Computed values

DFT-PBE gives V3Ni [Pm-3n] (on the lattice of V3Pt) a net magnetic moment μ of 0.00 μB/atom.
DFT-PBEsol gives W₃Ti₅Si₆Ge₂ [Pmm2] an average DOS within approximately ±0.4 eV of the Fermi level of 0.495 states/eV per atom.
SevenNet-l3i5 (machine-learned potential) gives LaIr₂ [Fd3̄m] (uniaxial strain ε = +2.4% along [110]) a total energy per atom referenced to zero strain of 4.606 meV/atom and a uniaxial normal stress (compression negative) of 3.119 GPa.
hybrid DFT (HSE06) gives a two-dimensional crystal of WHfTe₄ (remark: doubtful: the gap is so narrow that the bands may be crossed or inverted) a calculated electronic band gap of 0.11 eV.
DFT-PBEsol gives CaCu5-type SrCu₅ [P6/mmm] (ε_biax = -1% in the (0001) plane) an average DOS within approximately ±0.2 eV of the Fermi level of 0.499 states/eV per atom, a total energy per atom referenced to zero strain of 1.493 meV/atom and a mean biaxial stress (tension positive) of -1.364 GPa.
DFT (LDA) gives a sheet of MnPS3 (remark: not the ground state) a net magnetic moment μ of 0.91 μB/atom.
DFT-PBE gives ordered Hf₀.₅Ti₀.₅O₂ [P2₁/c] an E − E(P4̄m2) of -97.19 meV/atom.
DFT (r2SCAN) predicts that SnGeC₃ [R3m] has an average DOS within approximately ±0.2 eV of the Fermi level of 0.047 states/eV per atom.
Stillinger-Weber (force field) predicts that a sheet of W2SSe3 (+1.6% uniaxial strain in its plane, at right angles to a shortest lattice vector, other dimensions held) has a total energy per atom referenced to zero strain of 3.114 meV/atom and a 2D uniaxial stress σ (positive in tension) of 2.012 N/m.
DFT (r2SCAN) gives ordered In₀.₇₅Ga₀.₂₅As [P4̄3m] an average volume per atom of 26.9 Å^3/atom.
DFT (r2SCAN) predicts that Ti3CN2 [Immm] (-1.2% biaxial strain in the (010) plane) has an a-axis lattice constant of 2.981 Å, a unit-cell parameter b of 4.284 Å, a c-axis length of 8.969 Å, a crystal density of 5.325 g cm⁻³, an average nearest-neighbour interatomic distance of 2.101 Å and a shortest C nearest-neighbour distance of 2.097 Å.
HSE06@PBE gives Ca₂NCl [R3̄m] (uniaxial strain ε = -2% along [0001]) a calculated direct band gap of 3.634 eV.
DFT (LDA) predicts that RuRh [R-3m] has an average DOS within approximately ±0.2 eV of the Fermi level of 0.986 states/eV per atom and a Fermi velocity averaged over the Fermi surface of 6.387 10⁵ m/s.
DFT-PBEsol gives Ru₃O₄ [I4₁/amd] (lattice fixed to that of Fe₃O₄) an average nearest-neighbour interatomic distance of 1.942 Å and a first-shell ⟨d⟩ at the Ru site of 1.978 Å.
DFT (r2SCAN) predicts that SrGa₂TiO₆ [P4/mmm] has a crystal density of 5.721 g cm⁻³, an average nearest-neighbour interatomic distance of 2.026 Å, an a-axis lattice constant of 3.765 Å, a c-axis length of 7.594 Å and an average distance from the Ga site to its 6 nearest neighbors of 1.902 Å.
DFT-PBE predicts that Zn2SnGeO6 [R3] (at 8 GPa) has a volume strain ε_V of -4.706 %.